DFT results

With r²SCAN, we obtain for Fe2 Si3 Y3 in Cmcm, No. 63 a mean Y Bader volume of 16.0 Å³, a mean Fe Bader volume of 16.5 Å³ and a mean Si Bader volume of 23.4 Å³.
With r2SCAN+rVV10, we obtain for Br1 Cl2 K3 in P-3m1, No. 164 a mean K Bader volume of 21.5 Å³, a mean Br Bader volume of 46.2 Å³ and a mean Cl Bader volume of 39.9 Å³.